Na3 O6 Sr2 U1 (C2/m) was studied in r2SCAN+U, where its electron band mass equals 4.00 m_0.
Cl6 K3 Mg1 Na1 (R-3c) was studied in r2SCAN+rVV10, where its electron band mass equals 0.43 m_0.
Within r2SCAN+rVV10, Ba3 Sn1 Te4 (P4/mmm) is found to have an electron band mass of 0.23 m_0.
Cs2 Nb1 Ni1 S4 (Fddd) was studied in r2SCAN+rVV10, where its electron band mass equals 16.00 m_0.